DFT results

Compound; Symmetry; Functional; Remark; Result; lab value
Ti5PdPt2; P-4m2; r2SCAN meta-GGA; metallic, and in good metals electrons carry most of the heat; "bulk-to-shear modulus ratio 2.37; longitudinal speed of sound 5.33 km s⁻¹; transverse sound velocity 2.77 km s⁻¹; vm 3.10 km s⁻¹; T_Debye 369 K; lower limit of lattice thermal conductivity 0.97 W/(m·K)"; -
cesium silver iridium chloride CsAgIrCl6; #149; r²SCAN+rVV10; -; theoretical band gap 0.0 eV; -
manganese cobalt silicide Mn5Co6Si; #71; r2SCAN meta-GGA; -; E_f -0.2 eV atom⁻¹; -
Ca4Mg3 intermetallic; #148; r2SCAN meta-GGA; -; elastic modulus c15 8.0 GPa; -
lutetium pyrosilicate; #96; r²SCAN shifted to the HSE06 gap; -; "real part of the refractive index at 589 nm with the electric field perpendicular to c 1.80; refractive index along the c axis at 589 nm 1.79"; Lu2Si2O7 (C2/m): refractive index 1.74 (Ce-doped)
Au2ZrGa intermetallic; #225; r2SCAN meta-GGA; -; "reflectance at 450 nm 52 %; reflectance at 550 nm 60 %; reflectance at 633 nm 66 %; reflectance at 650 nm 67 %"; -
B2 C1 Pr1 Rh2; #139; r2SCAN meta-GGA; -; "interband part of Im ε(ω) at a photon energy of 0.5 eV 27; interband part of Im ε(ω) at a photon energy of 0.75 eV 25; interband part of Im ε(ω) at a photon energy of 1 eV 21; interband part of Im ε(ω) at a photon energy of 1.25 eV 20; interband part of Im ε(ω) at a photon energy of 1.5 eV 17; interband part of Im ε(ω) at a photon energy of 2 eV 17"; -
RhIrPt2 intermetallic; #25; r2SCAN meta-GGA; -; "interband part of Im ε(ω) at a photon energy of 0.5 eV 263; interband part of Im ε(ω) at a photon energy of 0.75 eV 159; interband part of Im ε(ω) at a photon energy of 1 eV 76; interband part of Im ε(ω) at a photon energy of 1.25 eV 52; interband part of Im ε(ω) at a photon energy of 1.5 eV 40; interband part of Im ε(ω) at a photon energy of 2 eV 27"; -